{"formula": "hydroxylated MgO(111), with 13.1 bridging OH per nm²", "case": "Mg atom (in C5H5MgO3; bonded to C, and to 3 O of the surface) of the adsorbed product of the step O-Mg(C5H5)* + O3 → O-Mg(C5H5O3)* (earlier: MgCp2 binds at O-H and loses Cp as CpH), coverage 1.09 per nm²", "xc": "r2SCAN+rVV10", "remark": "the product may have lower forms", "bond length Mg-C [Å]": 2.19, "shortest bond length Mg-O (to the surface) [Å]": 1.87, "longest bond length Mg-O (to the surface) [Å]": 2.06, "height above the adsorbate-free surface's top heavy atom [Å]": 1.2}